First-principles data

Zn2Rb2OS2 (C2/m, monoclinic) was studied in r²SCAN + SOC, where its valence spin splitting equals 0.00 meV, its valence spin splitting coefficient α equals 0.00 eV Å, its conduction spin splitting equals 0.00 meV and its conduction spin splitting coefficient α equals 0.00 eV Å.
Sr6N3Br2Cl (P-3m1, trigonal) was studied in r²SCAN + SOC, where its valence spin splitting equals 0.00 meV, its valence spin splitting coefficient α equals 0.00 eV Å, its conduction spin splitting equals 0.00 meV and its conduction spin splitting coefficient α equals 0.00 eV Å.
Within r²SCAN + SOC, CaHf15O31 (P1) is found to have a valence spin splitting of 0.00 meV and a conduction spin splitting of 0.00 meV.
BeTlNaF4 (P21/m, monoclinic) was studied in r²SCAN + SOC, where its valence spin splitting equals 0.00 meV, its valence spin splitting coefficient α equals 0.00 eV Å, its conduction spin splitting equals 0.00 meV and its conduction spin splitting coefficient α equals 0.00 eV Å.
Within r²SCAN + SOC, SbO2F (Cc, monoclinic) is found to have a valence spin splitting of 4 meV and a conduction spin splitting of 0.00 meV.
Ag3Br2F (Cmc21) was studied in r²SCAN + SOC, where its valence spin splitting equals 18 meV and its conduction spin splitting equals 0.00 meV.
Ga2TeSeS (Cc) was studied in r²SCAN + SOC, where its valence spin splitting equals 52 meV, its conduction spin splitting equals 12 meV and its conduction spin splitting coefficient α equals 0.60 eV Å.
Within r²SCAN + SOC, C18H13Cl2N3OS (P-1, triclinic) is found to have a valence spin splitting of 0.00 meV, a valence spin splitting coefficient α of 0.00 eV Å, a conduction spin splitting of 0.00 meV and a conduction spin splitting coefficient α of 0.00 eV Å.
Within r²SCAN + SOC, Rb5Nb3OF18 (I4cm) is found to have a valence spin splitting of 0.00 meV and a conduction spin splitting of 0.00 meV.
Within r²SCAN + SOC, GaNpO6H2 (P-1, triclinic) is found to have a valence spin splitting of 0.00 meV, a valence spin splitting coefficient α of 0.00 eV Å, a conduction spin splitting of 0.00 meV and a conduction spin splitting coefficient α of 0.00 eV Å.
ThSrBr6 (Pmma, orthorhombic) was studied in r²SCAN + SOC, where its valence spin splitting equals 0.00 meV, its valence spin splitting coefficient α equals 0.00 eV Å, its conduction spin splitting equals 0.00 meV and its conduction spin splitting coefficient α equals 0.00 eV Å.
Within r²SCAN + SOC, C13H11FO4 (P-1, triclinic) is found to have a valence spin splitting of 0.00 meV, a valence spin splitting coefficient α of 0.00 eV Å, a conduction spin splitting of 0.00 meV and a conduction spin splitting coefficient α of 0.00 eV Å.
Na2CdO2 (P21/c) was studied in r²SCAN + SOC, where its valence spin splitting equals 0.00 meV, its valence spin splitting coefficient α equals 0.00 eV Å, its conduction spin splitting equals 0.00 meV and its conduction spin splitting coefficient α equals 0.00 eV Å.
Ge3As2P (C2/m, monoclinic) was studied in r²SCAN + SOC, where its valence spin splitting equals 0.00 meV, its valence spin splitting coefficient α equals 0.00 eV Å, its conduction spin splitting equals 0.00 meV and its conduction spin splitting coefficient α equals 0.00 eV Å.
Within r²SCAN + SOC, In2Se3 (R-3) is found to have a valence spin splitting of 0.00 meV, a valence spin splitting coefficient α of 0.00 eV Å, a conduction spin splitting of 0.00 meV and a conduction spin splitting coefficient α of 0.00 eV Å.
LiLuW2O8 (P2/c) was studied in r²SCAN + SOC, where its valence spin splitting equals 0.00 meV, its valence spin splitting coefficient α equals 0.00 eV Å, its conduction spin splitting equals 0.00 meV and its conduction spin splitting coefficient α equals 0.00 eV Å.